Calculated properties

| compound | space group | method | mean atomic volume [Å^3/atom] |
|---|---|---|---|
| Al4PBiSb2 | P-4m2, tetragonal | PET-OMat-S (machine-learned potential) | 28.3 |